First-principles data

DFT-LDA gives MgInBr3 (#62) a calculated band gap of 1.7 eV.
HSE06 hybrid DFT predicts that In5AlP3Sb3 (#38) (+2.4% [010] uniaxial strain) has a volume of 24 Å³/atom.
SOGGA11 gives VBr3 (#12) (AFM stacking of FM (100) layers) (remark: doubtful: it includes the strain energy of another functional's geometry) an energy relative to the ferromagnetic start of -6.70 meV per V atom.
DFT-LDA predicts that Co3Ni (#166) has a density of states within about 0.2 eV of the Fermi level of 1.153 states/eV per atom, a mean Fermi velocity of 2.937 10⁵ m/s, a spin polarisation near the Fermi level of -67.34 % and a largest spin moment on one atom of 1.578 μB.